Calculated properties

BiSc3Se2Te4, sheet; MACE-MPA-0 (machine-learned potential); ΔHf: -1.10 eV/atom
Sn4Si4C5Ge3 (Pm); rev-vdW-DF2 (remark: doubtful: it includes the strain energy of another functional's geometry); ΔHf: 0.52 eV/atom
Sr2Ni2SiGe (Pmm2); rev-vdW-DF2 (remark: doubtful: it includes the strain energy of another functional's geometry); ΔHf: -0.46 eV/atom
Al3Ga3As4Sb2 (Cm); WC (remark: doubtful: it includes the strain energy of another functional's geometry); ΔHf: -0.28 eV/atom